Pd5Zn [C2/m, #12] was studied in HISS, where its volume equals 15 Å³/atom.